Calculated properties

Zr2TiPt4Si4 (Immm) by HISS -> calculated VBM–CBM gap 0.00 eV
ZrLu₂O₅(010) surface (Cmcm), 10.9 Å thin film by HSE06 -> calculated VBM–CBM gap 4.36 eV
Mo₂TaCN₂(112̄0) surface (P6̄m2), 4.3 Å thin film by HISS -> calculated VBM–CBM gap 0.00 eV
PrPdGa (Pnma) by HSE06 -> calculated VBM–CBM gap 0.00 eV
Fe3CoPt4Ni6 (Pm) by HSE06 -> calculated VBM–CBM gap 0.00 eV
Rh₂MgCa₂ (C2/m) by HSE06 -> calculated VBM–CBM gap 0.00 eV
AuPt (P4/nmm) by PBEsol -> calculated VBM–CBM gap 0.00 eV; vs measured: Au0.5Pt0.5 (alloy): band gap = 0 eV (metallic, no gap)
RhIr₂ (I4/mmm) by HSE06 -> calculated VBM–CBM gap 0.00 eV
VZnInF₆(112̄0) surface (P312), 10.7 Å thin film by PBEsol+U -> calculated VBM–CBM gap 1.72 eV
Ba2SnBi2 (C2/m) by r2SCAN+D3(BJ) -> calculated VBM–CBM gap 0.00 eV
Ga₂Cu₆Ti₃Ta (Cm) by PBEsol (remark: doubtful: it relaxed to a cell whose proportions differ from the given one's by over 8%) -> calculated VBM–CBM gap 0.00 eV
Sr₄SbBr₅(100) surface (C2/m), 9.2 Å thin film by BEEF-vdW -> calculated VBM–CBM gap 1.62 eV
double perovskite MnCoY₂O₆(010) surface, 5.6 Å thin film by HSE06 -> calculated VBM–CBM gap 2.28 eV
CoIrGe₄(101) surface (P4/mmm), 10.0 Å thin film by r2SCAN -> calculated VBM–CBM gap 0.00 eV
Zn₂ZrMg(110) surface (Fm3̄m), 20.7 Å thin film by r2SCAN -> calculated VBM–CBM gap 0.00 eV
Nb6WPt (I4/mmm), (100) surface, 6.9 Å film by HSE06 -> calculated VBM–CBM gap 0.00 eV
Hf2Ni4ZnAl (P-3m1), (10-10) surface, 10.5 Å film by r2SCAN -> calculated VBM–CBM gap 0.00 eV
CdZn₂Pd₃Y₃ (Amm2) by AM05 -> calculated VBM–CBM gap 0.00 eV
Ga₂Mg(0001) surface (P6₃/mmc), 3.4 Å thin film by optB88-vdW -> calculated VBM–CBM gap 0.00 eV
La2In (Pnma), (010) surface, 5.5 Å film by r2SCAN+SOC -> calculated VBM–CBM gap 0.00 eV
HfSc₂Mg(112̄0) surface (R3̄m), 11.1 Å thin film by HSE06 -> calculated VBM–CBM gap 0.00 eV
Fe₄MnGe₃ (Im3̄m) by PBEsol+DMFT -> calculated VBM–CBM gap 0.00 eV
MgCd3Se4 (P-43m) by DSH -> calculated VBM–CBM gap 2.36 eV
Hf₂YN₃(112̄0) surface (P3̄m1), 4.9 Å thin film by HSE06 -> calculated VBM–CBM gap 0.00 eV